DFT results

| formula | symmetry | case | method | remark | work function [eV] |
|---|---|---|---|---|---|
| BaMgIn3 | I-4m2 | (100) surface, 7.2 Å film | r2SCAN | - | 3.6 |
| (10-10) trigonal Fe3Co2Pt surface | P-3m1 | 7.0 Å thick film | PBEsol | - | 4.3 |
| Sc4IrCu2Al | R-3m | (10-10) surface, 5.3 Å film | HSE06 | - | 3.4 |
| TiFeP | Pnma | (001) surface, 10.1 Å film | r2SCAN | doubtful | 3.8 |
| (1 1 0) tetragonal Mg3AgCu2 surface | P4/mmm | 6.6 Å thick film | LDA | - | 4.2 |
| (11-20) rhombohedral HfTi3C2N2 surface | R3m | 7.7 Å thick film | r2SCAN | - | 3.3 |
| (0 1 0) orthorhombic NbCoP surface | Pnma | 3.6 Å thick film | r2SCAN | - | 4.4 |
| (10-10) hexagonal CoNiGe surface | P-62m | 17.1 Å thick film | HSE06 | doubtful | 4.5 |
| (0 1 0) orthorhombic Ni3AsS surface | Pmc21 | 12.9 Å thick film | optB88-vdW | - | 4.9 |
| (11-20) hexagonal La2AgSi3 surface | P-6m2 | 6.3 Å thick film | HSE06 | - | 3.8 |
| (0 0 1) tetragonal BaIr4Ge6 surface | I-42m | 9.0 Å thick film | r2SCAN-L | - | 4.0 |
| BaAg2Ge2 | - | (100) film, about 9 Å thick, with Cd for the outermost Ag | HSE06 | - | 3.6 |
| (1 0 0) orthorhombic AuSnBi2 surface | Pmmn | 5.9 Å thick film | PBEsol | - | 4.3 |
| (10-11) rhombohedral Pd2NiSn4 surface | R-3m | 14.4 Å thick film | LDA | - | 4.4 |
| Mn3Pt2Ni5 | Pmmm | (110) surface, 8.4 Å film | HSE03 | doubtful: the k-mesh, or the interpolation on it, may be too coarse | 4.4 |
| (10-10) rhombohedral BaThSb2 surface | R-3m | 9.3 Å thick film | HISS | doubtful: the cells may differ in a second way, such as a distortion that only some of them made, so their differences needn't come from the stated change | 3.3 |
| HgTl | - | (110) film, about 11 Å thick | PBEsol+D3(BJ) | - | 3.9 |
| (1 0 0) tetragonal Co3Pd surface | I4/mmm | 5.4 Å thick film | r2SCAN+rVV10 | - | 4.6 |
| (1 0 0) tetragonal YbNi2P2 surface | I4/mmm | 9.6 Å thick film | HSE06 | - | 4.1 |
| (11-20) NiAs-type CoSb surface | - | 5.7 Å thick film | r2SCAN | doubtful | 4.7 |
| (1 0 0) tetragonal YRh2Ga2 surface | P4/nmm | 8.4 Å thick film | BLYP | - | 3.7 |
| PdAuAg4 | C2/m | (100) surface, 12.8 Å film | r2SCAN | - | 4.2 |
| (1 1 0) cubic TiAuZn2 surface | F-43m | 6.6 Å thick film | PBEsol | - | 4.5 |
| (10-10) hexagonal Hf3RhCo2Al3 surface | P-62m | 5.9 Å thick film | MGGAC | - | 3.8 |
| Ti5ZnGa2 | I4/mmm | (100) surface, 7.9 Å film | HISS | - | 4.0 |
| (1 1 0) orthorhombic Cu2HgSiSe2Te2 surface | Fmm2 | 11.8 Å thick film | r2SCAN+D3(BJ) | - | 5.4 |
| RuTlOCl4 | - | two-dimensional structure | r2SCAN | - | 6.9 |
| V3W3Cr2 | - | film with its surfaces parallel to the (010) planes, ~8 Å thick ({110} of the parent tetragonal lattice) | EV93 | - | 4.3 |
| (1 1 0) tetragonal RhCo surface | I41/amd | 9.0 Å thick film | r2SCAN+rVV10 | - | 4.5 |
| (0 0 1) orthorhombic RuIr surface | Pmma | 18.8 Å thick film | HISS | - | 5.3 |
| (1 1 0) tetragonal AuCu2 surface | I4/mmm | 10.8 Å thick film | WC | - | 5.1 |
| (0 1 0) monoclinic MnBSi surface | P21/m | 4.3 Å thick film | PBEsol | - | 4.8 |